Computed values

We ran transition-state theory on r²SCAN+rVV10 on the reaction O-H* + Hf(OtBu)4 → O-Hf(OtBu)3* + tBuOH (Hf(OtBu)4 = tetrakis(tert-butoxo)hafnium) at a full inhibitor layer of (dimethylamino)trimethylsilane (bound by SiMe3(NMe2) + H* → SiC3H9* + C2H7N; 2.8 per nm²) on amorphous SiO2 film surface with an areal OH density of 4.1/nm² (lateral cell area 1.45 nm², under 10 Pa of gas) (remark: not checked against measurements; from a constrained structure, not a true saddle; one patch of a glass that a learned potential made; the slab has a lower form; with estimated vibrations) and found that its log10 of the net rate per site in s⁻¹ at 150 °C, ignoring competing reactions is -25.1, its log10 of the net rate per site in s⁻¹ at 250 °C, ignoring competing reactions is -21.9 and its log10 of the net rate per site in s⁻¹ at 350 °C, ignoring competing reactions is -19.7.